Ni5Au (P4/mmm) / GGA-PBEsol / net magnetic moment μ 0.47 μ_B/atom